Simulation summary

## Ba2(ClO4)Cl3 [#31]
HISS results
calculated HISS band gap: 7.61 eV
calculated excess of the smallest direct bandgap over the fundamental bandgap at the HISS level: 0.04 eV

## SrO4 [I4/mmm]
GGA-PBE results
ρ: 3.18 g cm⁻³
decomposition energy (negative if stable): 25 meV/atom
crystal binding energy relative to isolated atoms: 3.92 eV atom⁻¹
N(EF): 0.37 per eV per atom

## C3H3N3Cl4 [#5]
r2SCAN+rVV10 results
cell volume per atom: 15.7 Å³/atom

## Hf2Ni2IrPt3 [Cmmm]
r²SCAN results
ρ: 17.44 g cm⁻³
crystal binding energy relative to isolated atoms: 6.69 eV atom⁻¹
N(EF): 0.43 per eV per atom

## Gd4BiO4Cl [#65]
r2SCAN+rVV10 results
ρ: 8.09 g cm⁻³
decomposition energy (negative if stable): -17 meV/atom
crystal binding energy relative to isolated atoms: 6.40 eV atom⁻¹

## AgSbF8 [C2/m]
r²SCAN results
ρ: 4.39 g cm⁻³
decomposition energy (negative if stable): 30 meV/atom
crystal binding energy relative to isolated atoms: 3.12 eV atom⁻¹

## HfMn6Sn6 [P6/mmm]
r²SCAN results
net magnetic moment μ: 0.00 μB per atom

## RbGdSiS4 [#4]
r2SCAN+rVV10 results
remark: the magnetic order is undecided
net magnetic moment μ: 0.00 μB per atom

## MoTcFeB2 [#65]
GGA-PBE results
calculated energy band gap: 0.00 eV

## Lu2CdTe4 [#227]
HSE results
calculated minimum direct energy gap: 0.68 eV

## SrNi2SiP3 [#131]
r²SCAN results
net magnetic moment μ: 0.00 μB per atom

## BaTm2O4 [Fd-3m]
r2SCAN+rVV10 results
ρ: 7.69 g cm⁻³